Computed values

Within PBEsol, C_{O} (4-fold site) in high-pressure clinoenstatite (magnesium metasilicate) in C2/c (1 in 24) is found to have an energy of substitution of 9.26 eV.
Re substituting for Ni in Ni2In3 in P-3m1 (1 in 12) was studied in HSE06 (remark: doubtful), where its energy of substitution equals 2.41 eV.
Within vdW-DF-cx, vanadium replacing W in trigonal rubidium sodium tungsten oxide (Rb3NaW2O8) in P-3m1 (1 in 6) (remark: doubtful: it includes the strain energy of another functional's geometry) is found to have an energy of substitution of 1.34 eV.
Within r2SCAN+D3(BJ)-ATM, P substituting for S in Cu2ZnSnSSe3 in P1 (1 in 4) is found to have an energy of substitution of 1.23 eV.
Within HSE06, Sb substituting for As (next to 6 Ti) in TiNbCAs in P-6m2 (1 in 8) (remark: doubtful: it includes the strain energy of another functional's geometry) is found to have an energy of substitution of 1.43 eV.
Within HSE06, Ti substituting for Sn (site 2 of 2) in NbMoSn2S8 in Pmm2 (1 in 4) (remark: doubtful: it includes the strain energy of another functional's geometry) is found to have an energy of substitution of -3.64 eV.
Within r2SCAN, Pd_{Mg} in chalcopyrite magnesium germanium diphosphide (1 in 8) is found to have an energy of substitution of 1.52 eV.
Within r2SCAN, Sb_{Sn} (site 2 of 5) in monoclinic Sn5Ge8Si in Cm (1 in 15) is found to have an energy of substitution of 0.57 eV.
As_{In} in D022 InPd3 (1 in 8) was studied in r2SCAN, where its energy of substitution equals 1.02 eV.
Within PBEsol, Bi_{Si} in tetragonal ZrSiO4 (zirconium orthosilicate) in I41/amd (1 in 8) is found to have an energy of substitution of 9.05 eV.
Ga_{Al} (3-fold site) in hexagonal Ba3Al5 intermetallic in P63/mmc (1 in 20) was studied in r2SCAN, where its energy of substitution equals -0.50 eV.
Ga_{Al} (site 1 of 2) in hexagonal TiCoAl intermetallic in P63/mmc (1 in 12) was studied in MACE-MPA-0 (machine-learned potential), where its energy of substitution equals 0.10 eV.
Nb substituting for Ti in Ti2VMo2 in R-3m (1 in 14) was studied in optPBE-vdW (remark: doubtful: it includes the strain energy of another functional's geometry), where its energy of substitution equals 0.04 eV.
Sc_{Zr} in cubic ZrCuGa intermetallic in F-43m (1 in 8) was studied in HSE06, where its energy of substitution equals 0.33 eV.
Within MACE-MPA-0 (machine-learned potential), Al_{Ge} in trigonal manganese cobalt germanide (Mn2Co3Ge) in P-3m1 (1 in 6) is found to have an energy of substitution of -0.55 eV.
Co substituting for Zr in rock-salt ZrC in Fm-3m (1 in 16) was studied in PET-OMat-S (machine-learned potential), where its energy of substitution equals 5.41 eV.
Fe_{Ga} (site 3 of 5) in orthorhombic Ga7BAs4Sb4 in Amm2 (1 in 14) was studied in r2SCAN+rVV10 (remark: doubtful: it includes the strain energy of another functional's geometry), where its energy of substitution equals 1.60 eV.
Within HSE06, Cr_{Al} in rhombohedral titanium aluminum carbide (Ti5Al2C3) in R-3m (1 in 8) is found to have an energy of substitution of 1.85 eV.
Pb_{Al} (5-fold site) in orthorhombic LaPdAgAl2 intermetallic in Cmme (1 in 12) was studied in r2SCAN, where its energy of substitution equals 0.57 eV.
Hf_{Sc} (11-fold site) in trigonal scandium ruthenium telluride (Sc6RuTe2) in P31m (1 in 18) was studied in r2SCAN+SOC (remark: doubtful: it includes the strain energy of another functional's geometry), where its energy of substitution equals 0.78 eV.
Within optPBE-vdW, Mg_{Sn} in hexagonal Pt2Zn3Sn2 intermetallic in P63/mmc (1 in 12) (remark: doubtful: it includes the strain energy of another functional's geometry) is found to have an energy of substitution of -0.58 eV.
Pd_{Rh} in tetragonal V4Rh4Co intermetallic in I4/mmm (1 in 12) was studied in PET-OMat-S (machine-learned potential), where its energy of substitution equals 0.39 eV.
Within PBEsol, B substituting for C (next to 3 Hf and 3 Nb) in HfTaNb2C4 in R3m (1 in 16) is found to have an energy of substitution of 0.55 eV.
Sn_{Sb} in tetragonal lanthanum gold gallium antimonide (La2Au4Ga3Sb) in P-4m2 (1 in 4) was studied in r2SCAN+D3(BJ), where its energy of substitution equals -0.21 eV.
In_{Ga} in rhombohedral scandium gallium aluminum nitride (Sc2GaAl2N5) in R-3m (1 in 4) was studied in LDA (remark: doubtful: it includes the strain energy of another functional's geometry), where its energy of substitution equals 1.51 eV.
Ta_{Y} in tetragonal LaY2In9 intermetallic in P4/mmm (1 in 4) was studied in PET-OMat-S (machine-learned potential), where its energy of substitution equals 3.05 eV.
Cd substituting for Sn (site 5 of 5) in Y2Rh3Sn5 in P21 (1 in 20) was studied in r2SCAN+D3(BJ) (remark: doubtful: it includes the strain energy of another functional's geometry), where its energy of substitution equals 1.13 eV.
Within vdW-DF2, Ge substituting for In (site 2 of 3) in Ag3CuIn4Te8 in P-4 (1 in 8) (remark: doubtful: it includes the strain energy of another functional's geometry) is found to have an energy of substitution of 0.94 eV.
Mn_{W} in orthorhombic MoWGe2Si2 in Amm2 (1 in 6) was studied in PBEsol, where its energy of substitution equals 0.47 eV.
Within HSE06, Si_{As} in orthorhombic B4PAsSb2 in Pmm2 (1 in 8) (remark: doubtful: it includes the strain energy of another functional's geometry) is found to have an energy of substitution of 0.81 eV.
Within optB88-vdW, Ge substituting for Si in YPt2Si in Pnma (1 in 8) (remark: doubtful: it includes the strain energy of another functional's geometry) is found to have an energy of substitution of 0.55 eV.
Pb_{Bi} in hexagonal Ti6ZnBi intermetallic in P-6m2 (1 in 6) was studied in HSE06, where its energy of substitution equals 0.16 eV.